Calculated properties

PBEsol ΔSCF on r²SCAN+rVV10 geometries run on clean β-Si₃N₄(0001) surface, surface Si atom (bonded to 3 N and H; 0.4 Å below the adsorbate-free surface's top heavy atom) beside intact adsorbed B2H6, coverage 0.67 per nm² (remark: its lab check passed, but had no case like this; the surface is metastable, as it has a lower form; at best metastable, as a reacted form is lower) finished: Si 2p3/2 BE (vs. E_vac of the adsorbate-free surface, one-point calibration to experiment) = 107.04 eV, Si 2p3/2 CLS relative to the substrate component = 0.32 eV
HSE06 ΔSCF on r²SCAN+rVV10 geometries run on (NH₂ + H)/Si(100)-(2×1) (one pair per dimer, all NH₂ on one side of the row), Si atom (bonded to 4 Cl, and to N of the surface) of intact adsorbed SiCl4, coverage 0.85 per nm² (remark: its lab check passed, but had no case like this; less sure, as electrons probably drifted into a level that the hole pulls down) finished: Si 2p3/2 BE (vs. E_vac of the adsorbate-free surface, one-point calibration to experiment) = 107.67 eV, Si 2p3/2 CLS relative to the substrate component = 4.31 eV